Within r2SCAN, monoclinic ordered CsSnBr₀.₂₅Cl₂.₇₅ in Pm (remark: doubtful: the cell and its end members may not have kept one structure) is found to have a mixing enthalpy with respect to Pnma CsSnBr₃ and Pnma CsSnCl₃ of -0.757 meV per atom.